We ran ωB97M-V//ωB97X-D3(BJ) on gaseous Zr(vinyl)(NMe2)2 (name: bis(dimethylamido)(vinyl)zirconium) (remark: not checked against measurements) and found that its adiabatic electron affinity EA_ad is 0.09 eV.
We ran ωB97X-D3(BJ) on the reactant complex of the gas-phase reaction Ru(C2H5)Cp(CO)2 + Si(OH)(OSiH3)3 → Ru(OSi(OSiH3)3)Cp(CO)2 + C2H6 (singlet; second reactant: a molecular model of a lone silanol; surface modeled: silica) and found that its d(H–C) for the bond formed by the reaction is 2.57 Å and its bond order (Mayer) of the H–C bond formed on going from reactants to products is 0.00.
When vanadium substituting for boron in c-BN (net spin 2 μB at charge 0 and 3 μB at charge -1) is calculated with hybrid DFT (HSE06) (remark: such values missed their lab check), the Franck–Condon relaxation energy in charge state 0 after a vertical transition from charge state -1 is 0.49 eV, the HR factor, q = 0, starting at the q = -1 geometry is 5.5, the effective vibrational energy ħΩ of the charge 0 state along the 0/-1 configuration coordinate is 74 meV, the Franck–Condon relaxation energy in charge state -1 after a vertical transition from charge state 0 is 0.46 eV, the HR factor, q = -1, starting at the q = 0 geometry is 5.2 and the effective vibrational energy ħΩ of the charge -1 state along the 0/-1 configuration coordinate is 72 meV.
When W_Ga with added H near the a-Al2O3/a-InGa3Zn2O8 interface (6.4 Å into the amorphous InGa3Zn2O8 from interface 1) is calculated with DFT (r2SCAN) (remark: one site in one model; includes a wider rearrangement of the stack; an unsure charge correction; not checked against measurements), the Eb(H) at constant q = +3 (vs. free H atom, Eb > 0 means bound) is 3.29 eV, the dissociation energy for release of a free H atom, EF = E_VBM of a-InGa3Zn2O8 is 5.00 eV, the energy required to remove the H atom to a free atom, with the Fermi level at midgap of amorphous InGa3Zn2O8 is 4.15 eV and the energy gain on capture of a free H atom (positive if bound), Fermi level at the a-InGa3Zn2O8 conduction band minimum is 3.29 eV.